BH₃(ads) → BH₂(ads) + H(ads) on Mo(110) at a Cl precoverage of 5.3 nm⁻² (surface cell area 1.12 nm²) was studied in optB88-vdW//rev-vdW-DF2 (remark: the same calculation in rev-vdW-DF2 missed its lab check on clean surfaces' barriers; any barrier to entering the layer is left out), where its transition-state energy relative to the gas-phase reactant equals -1.92 eV.
the reaction Ru(dmbd)(CO)3* → Ru(CH3C(CH)C(CH2)CH3)(CO)3* + H* on Ru(0001) precovered with 7.5 O per nm² (1.59 nm² cell, dmbd: 2,3-dimethylbutadiene) was studied in rev-vdW-DF2 (remark: this method missed its lab check on clean surfaces' barriers), where its transition-state energy relative to the gas-phase reactant equals -1.44 eV.
the reaction CH3CH2OH* → CH3CHOH* + H* on Rh(111) precovered with 9.9 CO per nm² (1.01 nm² cell) was studied in rev-vdW-DF2 (remark: this method missed its lab check on clean surfaces' barriers; the barrier may be too high, as the path starts above the reactants' lowest state; the barrier may be too low, as DFT didn't follow the whole path; any barrier to entering the layer is left out), where its transition-state energy relative to the gas-phase reactant equals -0.14 eV.